Computed values

- monoclinic HfO<sub>2</sub> [P2<sub>1</sub>/c], C<sub>O</sub>-Lu<sub>Hf</sub> complex, charge +2, spin 1/2, on the O site with 3 Hf at a mean 2.08 Å, about C1 symmetry, nucleus: Lu with 6 O at 2.13 to 2.28 Å and 1 C at 2.65 Å, part of the defect, 2.65 Å from the atom with the most spin: r²SCAN on HSE06 geometries net spin on the atom (in its Voronoi cell) 0.000 electrons
- ZrHfO<sub>4</sub> [Pc], La<sub>Zr</sub>-W<sub>Hf</sub> complex, polar orthorhombic phase, Hf and Zr in alternate (001) planes, charge -1, spin 1, about C1 symmetry, nucleus: Zr with 7 O at 2.04 to 2.25 Å, 3.43 Å from the atom with the most spin: r²SCAN on HSE06 geometries net spin on the atom (in its Voronoi cell) 0.007 electrons
- 4H-SiC, Mg<sub>Si</sub>-Sc<sub>Si</sub> complex, 4H polytype, charge -1, spin 1, on the hexagonal site of Si and the quasi-cubic site of Si, about C1 symmetry, nucleus: Sc with 4 C at 2.10 to 2.18 Å, part of the defect, 2.1 Å from the atom with the most spin: HSE06 (remark: the ground state is unsure) net spin on the atom (in its Voronoi cell) 0.083 electrons, net s spin on the atom (in its PAW sphere) 0.004 electrons, net p spin on the atom (in its PAW sphere) 0.026 electrons, net d spin on the atom (in its PAW sphere) 0.082 electrons
- GaAs, Ir<sub>i</sub> center, charge +2, spin 1/2, about Cs symmetry, nucleus: Ga with 1 Ir at 2.43 Å, 3 As at 2.66 to 2.74 Å and 3 Ga at 2.67 to 2.70 Å, part of the defect, 2.43 Å from the atom with the most spin: r²SCAN on HSE06 geometries net spin on the atom (in its Voronoi cell) 0.003 electrons
- zincblende BN, C<sub>N</sub>-V<sub>B</sub> complex, charge 0, spin 1, about C3v symmetry, nucleus: B with 4 N at 1.53 to 1.58 Å, 1.53 Å from the atom with the most spin, mean of 3 alike: HSE06 net spin on the atom (in its Voronoi cell) -0.006 electrons, net s spin on the atom (in its PAW sphere) -0.004 electrons, net p spin on the atom (in its PAW sphere) -0.011 electrons
- β-Si<sub>3</sub>N<sub>4</sub> [P6<sub>3</sub>/m], Ag<sub>i</sub> center, charge 0, spin 1/2, about C3h symmetry, nucleus: Ag with 9 N at 2.53 to 2.86 Å and 3 Si at 2.71 Å, part of the defect and with the most spin: HSE06 net spin on the atom (in its Voronoi cell) 0.426 electrons, net s spin on the atom (in its PAW sphere) 0.162 electrons, net p spin on the atom (in its PAW sphere) 0.002 electrons, net d spin on the atom (in its PAW sphere) -0.032 electrons, net f spin on the atom (in its PAW sphere) 0.001 electrons
- hexagonal La<sub>2</sub>O<sub>3</sub> [P-3m1], C<sub>O</sub> center, charge 0, spin 1, on the O site with 6 La at a mean 2.73 Å, about C2h symmetry, nucleus: La with 6 O at 2.34 to 2.76 Å and 1 C at 2.79 Å, 2.79 Å from the atom with the most spin, mean of 4 alike: HSE06 net spin on the atom (in its Voronoi cell) 0.044 electrons, net s spin on the atom (in its PAW sphere) 0.003 electrons, net p spin on the atom (in its PAW sphere) 0.011 electrons, net d spin on the atom (in its PAW sphere) 0.010 electrons, net f spin on the atom (in its PAW sphere) 0.006 electrons
- tetragonal TiSrO<sub>3</sub> [I4/mcm], Ni<sub>Ti</sub> center, charge -1, spin 1/2, about C1 symmetry, nucleus: Ti with 6 O at 1.89 to 2.04 Å, 3.89 Å from the atom with the most spin: HSE06 (remark: some of the distortion may be the host's own) net spin on the atom (in its Voronoi cell) 0.002 electrons, net p spin on the atom (in its PAW sphere) -0.001 electrons, net d spin on the atom (in its PAW sphere) 0.003 electrons
- rutile SnO2 [P42/mnm], Os on Sn's site, charge +1, spin 3/2, about D2h symmetry, nucleus: Sn with 6 O at 2.05 to 2.13 Å, 3.74 Å from the atom with the most spin, mean of 4 alike: DD-PBE0 on HSE06 geometries net spin on the atom (in its Voronoi cell) 0.003 electrons
- monoclinic ZrO<sub>2</sub>, Tc<sub>Zr</sub> center, charge +2, spin 1/2, about C1 symmetry, nucleus: Tc with 7 O at 1.81 to 2.34 Å, part of the defect and with the most spin: DD-PBE0 on HSE06 geometries net spin on the atom (in its Voronoi cell) 0.790 electrons
- C [Fd-3m], Ni<sub>C</sub> center, charge -2, spin 1, about C3v symmetry, nucleus: C with 4 C at 1.54 to 1.55 Å, 2.96 Å from the atom with the most spin, mean of 3 alike: r²SCAN on HSE06 geometries net spin on the atom (in its Voronoi cell) 0.010 electrons
- zircon-type ZrSiO<sub>4</sub>, V<sub>O</sub>-V<sub>O</sub> complex, charge -3, spin 1/2, about C1 symmetry, nucleus: Zr with 6 O at 2.20 to 2.68 Å and 1 Zr at 3.09 Å, with the most spin: DD-PBE0 on HSE06 geometries net spin on the atom (in its Voronoi cell) 0.566 electrons